DFT results

crystal & symmetry & case & method & mean NN distance [Å] & film thickness t from the outermost nuclear positions [Å] & shortest interatomic distance d_min [Å] \\
\hline
Zn2SeTe & Cm & (010) surface, 4.1 Å film & HSE06 & 2.440 & 2.905 & 2.383 \\
KUF6 & R-3 & (11-20) surface, 11.5 Å film & PBEsol & 2.140 & 11.52 & 2.026 \\